DFT results

At the a tunnelling model on r2SCAN (VASP, relaxed) level, B_Si at the a-Ti0.50Si0.50/Si contact (plane 5, site 1, 4 Si neighbours, sample 2) shows a log base 10 of the area-specific contact resistance in Ω cm² of -9.33.
At the PET-MAD (a learned potential) level, a Σ13(510) grain boundary in molybdenum with boron segregated to interstitial site 1 shows an E_seg per defect of -3.47 eV, a grain boundary energy of -0.508 J m⁻² and a grain boundary excess volume of 0.304 angstrom.
At the r2SCAN (VASP, relaxed) level, In for Si in plane 3 (site 2, with 4 Si as neighbours) at a contact of amorphous Ti0.50Si0.50 on Si, sample 3 shows an energy of segregation from the bulk of -1.33 eV, an electron SBH shift of 0.379 eV and a volume increase due to the dopant of 11.0 Å3.
At the PET-MAD (a learned potential, free layers: 2, layers: 4) level, O2 on O/Pt(111) (3/8 ML O*, remote from the pair) shows an activation barrier for dissociation of O2 of 0.00 eV and a dissociative chemisorption energy ΔE_diss of O2 of -1.92 eV.
At the r2SCAN (our DFT code, four layers) level, oxygen on Mo_ML/Re(0001) shows an adsorption energy of oxygen at a coverage of 1/4 ML of -4.57 eV, an E_ads(O) from 1/4 to 1/2 ML of -4.44 eV, a differential O adsorption energy from 1/2 to 1 ML of -3.61 eV and a Φ(1/4 ML) − Φ(clean) of -0.10 eV.
According to HSE06 (VASP, on a learned potential's structure, mesh: 4), the model E Si(110)/SiO2 interface with B jumping along Si³⁺-O-Si³⁺ (bridge 21, Si-O-Si = 139°) has a formation energy (reference: atom in c-Si) of 3.09 eV and a net energy change on hopping of -0.167 eV.
According to PET-MAD (a learned potential), a Σ13(134) grain boundary in Ir with H in hole 3 and P for its roomy atom and Si for its tight atom has an E_seg per defect of -0.908 eV, a grain boundary energy of 0.534 J m⁻² and a grain boundary excess volume of 1.05 angstrom.
At the PET-MAD (a learned potential) level, the O-doped Cu Σ17(530) grain boundary (tight substitutional site) shows an E_seg per defect of -1.20 eV, a grain boundary energy of 0.391 J m⁻² and a grain boundary excess volume of 0.396 angstrom.
At the r2SCAN (VASP, relaxed) level, B_Ge in the film at the a-Ti0.50Ge0.50/Ge interface (sample 1, site 4, neighbors: 6 Ti, 2 Ge) shows an energy of segregation from the bulk of -0.0239 eV, an electron SBH shift of 0.0252 eV and a volume increase due to the dopant of -12.1 Å3.
At the HSE06 (VASP, on relaxed structures) level, S migration along Si⁴⁺-O-Si⁴⁺ in amorphous SiO2 (model A, across site 1, Si-O-Si angle 119°) shows a net energy change on hopping of -0.0569 eV and a migration barrier of 0.838 eV.
According to hybrid DFT (HSE06), O hopping along Si⁰-Si²⁺-CH2(for O) at a Si(001)/SiO2 interface, model A (entry 12: Si-Si 2.33 Å, Si-O-Si 138°) has a net energy change on hopping of 1.25 eV and a migration barrier of 3.53 eV.
According to HSE06 with spin–orbit coupling, Sb for Si in plane 3 (site 1, with 4 Si as neighbours) at a contact of amorphous Ti0.50Si0.50 on Si, sample 17 has an energy of segregation from the bulk of -0.453 eV and an electron SBH shift of -0.428 eV.